Simulation summary

compound & symmetry & system & method & remark & result \\
\hline
the aqueous cleavage of the Ga-O bond of Ga(OH)2(H2O)-OGa(OH)2(H2O) (a cluster model of Ga2O3) by two HF & - & 3 further explicit waters, etchant at 1 mol/L, its parts already together, a path on which the metal first binds the new group & ωB97M-V/SMD//B3LYP-D4 & this method missed its lab check; includes the metal's uptake of water; the metal may hold too few waters; forms with a further bridge, which can be much lower, were left out & G(product complex) − G(separated reactants) at 25 °C -37.9 kJ mol⁻¹ \\
gas-phase reaction SiCl3OCH(CH3)2 → CH3CHCH2 + SiCl3OH & - & - & PBE0-D3(BJ) & the same calculation in ωB97M-V missed its lab check on main-group barriers & activation enthalpy ΔH‡ at 298 K, one step 215.7 kJ mol⁻¹; single-step activation entropy at 298 K and 1 bar 11 J/(mol K) \\
single Au atom on unsupported monolayer hexagonal BN with one B vacancy at 6% equibiaxial tensile strain & - & - & rev-vdW-DF2 on r2SCAN+rVV10 geometries & not checked against measurements; assumes that the spin changes freely; leaving the opening costs more & activation energy for penetration of the sheet from the site where it lands 0.35 eV \\
ceria (CeO$_2$) & No. 225 & Al at an interstitial site & r2SCAN with HSE06 band edges + a polaron self-interaction correction & a lower state may be missing; such peaks were too low in GaN & E$_{em}$ (radiative h⁺ capture, initial charge +2) 2.38 eV \\
Si(001)-(2×1)-H surface with SB steps (rebonded) & - & reaction SnH4(g) + H* → SnH3* + H2(g) (exchange with a surface group; the two bonds swap partners) at a surface Si atom that is rebonded to a step, periodic surface cell, 4.73 nm² & HSE06-D3(BJ)//r2SCAN+rVV10 with a ωB97M-V cluster correction & not checked against measurements & E$_{ads}$ before reaction (negative = bound) -0.35 eV; ΔE$_{rxn}$ from the separated reactants to the separated products -0.47 eV; energy of reaction from isolated reactants to adsorbed products, before any product desorbs -0.50 eV; ΔE$_{des}$ of the gaseous product 0.03 eV \\
zinc-blende GaAs & - & Ge atom occupying an As lattice site, defects of charge -1 at 1 × 10²⁰ cm⁻³, no scattering by free electrons or holes & HSE06 (partly with r2SCAN force constants) + T-matrix and Boltzmann transport & the same calculation in r2SCAN missed its lab check on dopants that give free carriers; the defect's scattering is probably a little low; the change in the bonds probably reaches beyond the atoms calculated & mode-averaged phonon-defect scattering rate at ν = 0.5 THz 0.0013 ns⁻¹; mode-averaged phonon-defect scattering rate at ν = 1 THz 0.027 ns⁻¹; mode-averaged phonon-defect scattering rate at ν = 1.5 THz 0.28 ns⁻¹; mode-averaged phonon-defect scattering rate at ν = 2 THz 4.6 ns⁻¹; mode-averaged phonon-defect scattering rate at ν = 3 THz 6.6 ns⁻¹; mode-averaged phonon-defect scattering rate at ν = 4 THz 0.25 ns⁻¹ \\
Ge_Ga near the a-SiO$_2$/a-InGaZnO$_4$ interface & - & z = 2.5 Å into amorphous InGaZnO$_4$, with z = 0 at interface 1 & HISS & one site in one model; shallow levels aren't counted & Fermi-level-independent charge state in the band gap of amorphous InGaZnO$_4$ 1 e \\
α-quartz SiO$_2$ & - & Ge atom occupying a Si lattice site neighboring a vacancy on the O sublattice, charge state 0 & r2SCAN meta-GGA & - & q$_{Bader}$(Si) for one atom 4.4 Å from the defect center 3.26 e \\
amorphous indium gallium oxide with an atomic In:Ga ratio of 1:1 & - & Ga atom (bonded to 6 O; 2.77 Å from the defect) at interstitial H (charge +1; as a hydroxyl; nearest metals Ga at 2.4 Å, In at 2.7 Å, Ga at 2.8 Å, In at 2.9 Å and In at 3.1 Å) & HSE06 on r2SCAN geometries & such values missed their lab check; a learned potential made the glass; includes a lasting rearrangement of the glass & C_Q(⁷¹Ga) -25.7 MHz \\
CO adsorbed on a bare TiN(100) slab & - & non-dissociative adsorption, θ = 0.86 nm⁻² & RPBE & the program warned about an electronic state & shortest C-Ti bond length between adsorbate and surface 2.16 Å \\
the reaction AlH(CH3)2* → AlH(CH3)* + CH3* on Al-terminated θ-CuAl2(001) precovered with 21.9 Cu per nm² & - & 1.46 nm² cell & r2SCAN+rVV10//rev-vdW-DF2 & the same calculation in rev-vdW-DF2 missed its lab check on clean surfaces' barriers; the layer has a lower arrangement that the search missed; the surface itself rearranges; counts from the reactant's rearranged layer; the top may be too high, as its layer is in a higher form than the reactant's; the layer is metastable & E$_a$,app (from the gas-phase reactant) -2.69 eV; TS energy shift, covered minus clean surface, gas-referenced -1.08 eV \\
the reaction AlH(CH3)2* → AlH(CH3)* + CH3* on Al/Ni-terminated NiAl(110) precovered with 8.5 CO per nm² & - & 0.94 nm² cell & RPBE//rev-vdW-DF2 & any barrier to entering the layer is left out & E$_a$,app (from the gas-phase reactant) 1.31 eV \\
pre-reaction complex of the gas-phase oxidative addition Ni(CO)$_3$ + NH$_3$ → NiH(NH$_2$)(CO)$_3$ & - & in the singlet electronic state & ωB97X-D3(BJ) & - & N–H distance (bond broken in the reaction) 1.01 Å; Mayer bond index of the N-H bond that the reaction cleaves 0.99; r(Ni–N) for the bond made in the reaction 2.13 Å; Mayer bond index of the Ni-N bond that the reaction creates 0.28; r(Ni–H) for the bond made in the reaction 2.67 Å; Mayer bond index of the Ni-H bond that the reaction creates 0.00 \\
clean Cu(111) & - & reaction Hf(NO3)4 → HfN4O12* (with its ring open) at a full inhibitor layer of butanethiol (bound by BuSH → C4H9S* + ½ H2; 6.1 per nm²), 1.48 nm² supercell, gas pressure 10 Pa & transition-state theory on optB88-vdW//r2SCAN+rVV10 & not checked against measurements; a higher saddle may lie on the way; a surface atom is drawn up, over an unknown barrier; an unconfirmed saddle; with estimated vibrations & E$_a$(from adsorbed state, 250 °C) in the Arrhenius rate law 2.32 eV; log10 k$_{fwd}$ (k$_{fwd}$ in s⁻¹, adsorbed reactant) at 250 °C -9.4; log10 of the reaction probability per surface collision at 250 °C -19.5 \\
amorphous Al2SiO5 & - & one Ar atom, at one cell's lowest site, centred 2.46 Å from the nearest atom of the undisturbed glass, closest contact Ar to O 2.73 Å, at rest & r2SCAN+rVV10 & a learned potential made the glass & maximum guest harmonic frequency in the frozen-host approximation 160 cm^-1; ω$_{harm}$ of the guest (2nd highest mode, fixed host) 140 cm^-1; 3rd largest harmonic wavenumber of the guest species with the host immobilized 110 cm^-1 \\
gas-phase abstraction Rh(acac)3 + H → Rh(CH3C(O)CHC(CH2)O)(acac)2 + H2 & - & acac: acetylacetonate & transition-state theory with Eckart tunneling on ωB97M-V//ωB97X-D3(BJ) & not checked against measurements & base-10 logarithm of the high-pressure-limit probability of reaction per collision at 100 °C -5.6; base-10 logarithm of the high-pressure-limit probability of reaction per collision at 200 °C -4.9; base-10 logarithm of the high-pressure-limit probability of reaction per collision at 300 °C -4.3; base-10 logarithm of the high-pressure-limit probability of reaction per collision at 400 °C -3.9 \\
the gas-phase dissociation GeMe2Et⁻ → GeMe2⁻ + C2H5 & - & - & ωB97M-V//ωB97X-D3(BJ) & not checked against measurements & ΔE$_{diss}$(0 K) 2.63 eV \\
gas-phase reaction Mg(thd)2 → Mg(thd) + thd & - & thd: 2,2,6,6-tetramethyl-3,5-heptanedionato & a collision-limit estimate on ωB97M-V//PBE0-D3(BJ) & not checked against measurements & upper-bound log10 k(p→∞) at 200 °C, with k in s⁻¹ -37.8; upper-bound log10 k(p→∞) at 300 °C, with k in s⁻¹ -27.3; upper-bound log10 k(p→∞) at 400 °C, with k in s⁻¹ -19.9 \\
β-Si$_3$N$_4$(0001) surface with 6.0 NH$_2$/nm² and 6.0 NH/nm² & - & reaction Hf-N-H* + BCl3 → Hf-N-BCl2* + HCl (next cycle's ligand exchange; following N-H* + HfCl4 → N-HfCl3* + HCl and then N-HfCl3* + NH3 → N-HfCl2(NH2)* + HCl and then N-HfCl2(NH2)* + NH3 → N-HfCl(NH2)2* + HCl and then N-HfCl(NH2)2* + NH3 → N-Hf(NH2)3* + HCl; the grafted Hf is bonded to one N and two NH2 of the surface), periodic surface cell, 1.50 nm² & ωB97M-V//r2SCAN+rVV10 & r2SCAN+rVV10 missed its lab check on barriers & reaction barrier starting from an intermediate, E$_{act}$ 0.81 eV; TS energy vs. separated reactants -1.82 eV; reverse reaction barrier measured from an intermediate 1.24 eV; overall energy barrier including desorption (largest rise from any state to a later one) 1.28 eV \\
Ga in place of one Nb atom 3.3 Å below the Si-terminated NbSi2(10-12) surface & - & - & RPBE on rescaled rev-vdW-DF2 geometries & the same calculation in rev-vdW-DF2 missed its lab check on pure metals & E$_{form}$(Ga_Nb) with respect to GaH$_3$(g) − 3/2 H$_2$(g) and solid Nb 2.21 eV; E$_{seg}$ (vs. equivalent site 4.1 Å deep, negative when this site is preferred) -0.43 eV \\
OH adsorbed on a freestanding MoS$_2$ monolayer with one S vacancy per 16 top-layer S sites & - & non-dissociative adsorption, θ = 0.72 nm⁻² & rev-vdW-DF2//r2SCAN+rVV10 & not checked against measurements & energy of adsorption, negative when adsorption is favorable -3.80 eV \\
the aqueous cleavage of the Si-N bond of Si(OH)-NH at a corner of the cage Si4(NH)6, whose other corners bear H (a cluster model of silicon nitride) by acid hydrolysis with H3O⁺ & - & 3 further explicit waters, etchant at 1 mol/L, associative path & PBE0-D3(BJ)/SMD//B3LYP-D4 & this method missed its lab check & Gibbs free energy of the reactant complex relative to the separated reactants at 25 °C -25.1 kJ mol⁻¹; Gibbs free energy change at 25 °C from the separated reactants to transition state 1 (Si-O bond-forming step) -0.4 kJ mol⁻¹; Gibbs free energy change for forming the intermediate adduct from the separated reactants at 25 °C -15.2 kJ mol⁻¹; G(product complex) − G(separated reactants) at 25 °C -126.0 kJ mol⁻¹ \\
hydrogen interstitial (H_i) in a-In-Ga-Zn-O with In:Ga:Zn = 2:1:1 & - & 171-atom supercell, sample 1, E$_F$ at the CBM, referenced to ½H$_2$ & r2SCAN meta-GGA & a learned potential made the glass; not checked against measurements; includes a lasting rearrangement of the glass & minimum formation energy across sites in the -1 charge state (O–H configuration with two electrons trapped nearby) 0.28 eV \\
Sr-doped polar orthorhombic ZrO$_2$ (Pca2₁) with Sr on 3.12% of cation sites and charge-compensating vacancies on 1.56% of O sites & - & (111) epitaxial film, biaxial strain of -2%, alloy modelled by one Zr$_{31}$SrO$_{63}$ SQS, spatially uniform switching by oxygen transit through the metal planes, via Pbcm & GGA-PBEsol & not checked against measurements & energy barrier for polarization reversal 117.9 meV per formula unit; ΔE between final and initial polarization states, E$_{final}$ − E$_{initial}$, with dopants kept on their original sites -1.2 meV per formula unit; P$_s$ along c (ΔP/2) 62.7 μC cm⁻² \\
gaseous W(NtBu)2H(NMe2) & - & - & PBE0-D3(BJ) & - & closest W-N separation between the central atom and its ligands 1.751 Å; longest tungsten-nitrogen distance from centre to ligand 1.945 Å; interatomic distance between the central tungsten atom and the hydrogen atom of the ligand 1.721 Å; q(W) of the central atom, IAO 1.32 e; Bader charge of the central W atom 2.35 e \\
isolated neutral B–Ge atom pair & - & collision: head-on, energy: CM frame, electronic state: lowest found & scalar-relativistic ωB97M-V & not checked against measurements & apsis of the collision at 1 eV 1.479 Å; apsis of the collision at 3 eV 1.392 Å; apsis of the collision at 10 eV 1.223 Å; apsis of the collision at 30 eV 0.993 Å; apsis of the collision at 100 eV 0.727 Å; apsis of the collision at 300 eV 0.527 Å \\
isolated neutral V–Ag atom pair & - & energy: CM frame, scattering: classical, potential: repulsive part, state: lowest found & scalar-relativistic MP2 & not checked against measurements; less sure, as one determinant describes the pair poorly & σ$_m$ at 100 eV 3.99 Å²; σ$_m$ at 300 eV 2.49 Å²; σ$_m$ at 1000 eV 1.38 Å²; σ$_m$ at 3000 eV 0.722 Å² \\
WSi$_2$ & No. 139 & C11b crystal, stretched in the [110] direction, cell otherwise free to relax & r2SCAN meta-GGA & - & minimum acoustic wave modulus ρv_min² (10% strain in tension) 113.2 GPa \\
antipolar orthorhombic Pbca ZrO$_2$ with cation fractions of 6.25% yttrium and 6.25% tantalum & - & ε$_{xx}$ = ε$_{yy}$ = 0% referred to the polar phase's (001) plane, this phase's own lowest-energy orientation, one SQS realization, Zr$_{28}$Y$_2$Ta$_2$O$_{64}$ & GGA-PBEsol & not checked against measurements & calculated energy band gap (counting any defect levels) 3.62 eV \\
wurtzite Ga0.75Sc0.25N with Lu on 8.33% of the cation sites & - & stress-free, one quasi-random Ga32Sc12Lu4N48 cell & r2SCAN+rVV10 & not checked against measurements & ε$_⊥$(0) relative to c at fixed strain 10.63; clamped static relative permittivity along the c axis 13.49 \\
SiH$_3$(NiPr$_2$) adsorbate on non-crystalline Al$_2$O$_3$ with an areal density of 7.2 OH groups per nm² & - & non-dissociative adsorption, θ = 0.90 nm⁻² & r2SCAN+rVV10 & one small patch, and a learned potential made the glass; the surface is metastable, as it has a lower form & minimum H-bond length, surface O-H···N (H···acceptor distance) 1.76 Å; largest change in Si–N bond distance upon adsorption 0.039 Å; largest change in C–N bond distance upon adsorption 0.028 Å; largest change in Si–H bond distance upon adsorption -0.013 Å \\
reaction Mo(N(CH3)2)2* → Mo(N(CH3)2)* + N(CH3)2* on Si-terminated hexagonal MoSi2(10-11) & - & - & harmonic transition-state theory on RPBE//rev-vdW-DF2 & only an estimate, as no saddle converged & decadic logarithm of the forward rate coefficient in s⁻¹ at 200 °C 10.6; decadic logarithm of the forward rate coefficient in s⁻¹ at 300 °C 11.0; decadic logarithm of the forward rate coefficient in s⁻¹ at 400 °C 11.3; log10 of the reverse rate coefficient in s⁻¹ per surface site at 300 °C, for unit coverages of the reacting species 5.7 \\